Within r²SCAN ΔSCF on r²SCAN+rVV10 geometries, a surface Si atom (bonded to 4 O, and to N of the adsorbate; 1.2 Å below the adsorbate-free surface's top heavy atom) beside intact adsorbed Hf(NEt2)4 on amorphous SiO2 surface at a coverage of 4.1 F atoms per nm² (adsorbed at a surface density of 0.69 × 10¹⁴ per cm²) (remark: its lab check passed, but had no case like this; one small patch, and a learned potential made the glass; the surface is metastable, as it has a lower form) is found to have an E_B(Si 2p3/2) (adsorbate-free surface E_vac = 0, calibrated to one experimental line) of 109.03 eV, a binding energy offset of the silicon 2p3/2 photoemission peak from the substrate's own peak of -0.48 eV, an initial-state contribution to the Si 2p3/2 core-level shift relative to the substrate peak of 0.11 eV and a final-state contribution to the Si 2p3/2 core-level shift relative to the substrate peak of -0.59 eV.